DFT results

rev-vdW-DF2 gives cyclo[C(CH2CH3)CH2CH2CH2CH]_ads → cyclo[C(CH2CH3)CH2CH2CHCH]_ads + H_ads at the ruthenium (10-11) surface a C-H distance in the transition state (breaking bond) of 1.48 Å, a magnitude of the transition state's imaginary frequency (rigid slab) of 831 cm-1, a net Bader charge on the adsorbate in the transition state of -0.30 e and a zero-point correction to the forward barrier of -0.12 eV.